Computed values

Within PBEsol, InAlSb2 (space group Amm2) (remark: doubtful: the cell and its end members may not have kept one structure) is found to have a mixing energy relative to InSb and AlSb in the Cmcm structure of 35.27 meV per atom.